Computed values

crystal, symmetry, system, theory, remark, result
MgIn2SnO6, R3, "neutral Mg(In) center (site 2 of 2), 40-atom cell", GAM, -, net spin moment of the cell 1 μB; largest spin moment on one atom 0.086 μB
Cs4CrTe4(110) slab, I-42m, 10.6 Å film, HSE06, -, largest spin moment on one atom 3.083 μB
tungsten digermanide, I4/mmm, "Pd(W) center, 1 in 9", r2SCAN, -, lattice constant a 3.335 Å; lattice constant c 8.204 Å; mean distance from the doped site to its 10 nearest neighbours 2.745 Å; change in volume per atom 0.948 %
RaGa2Br6, -, "neutral V(Ra) center in a sheet, 36-atom cell", HSE06, -, theoretical widest gap near the Fermi level 3.478 eV; theoretical gap between filled and empty levels 0.084 eV; net spin moment of the cell 2 μB; largest spin moment on one atom 0.072 μB
Co7Ni, Fm-3m, -, PBEsol, -, volume 10.4 Å³ per atom
Sc3ZrSn2, P-4m2, -, vdW-DF-C09, -, density of states within about 0.4 eV of the Fermi level 0.873 states/eV per atom
KMnF2Cl2, C2/m, "neutral V(F) center, 24-atom cell, from the pure elements", HSE06, not the ground state; doubtful: it includes the strain energy of another functional's geometry, defect formation energy 2.76 eV
La2Fe2Al2C, C2/m, "(010) surface, 6.3 Å film", HSE06, doubtful: it includes the strain energy of another functional's geometry, surface energy 1.69 J/m²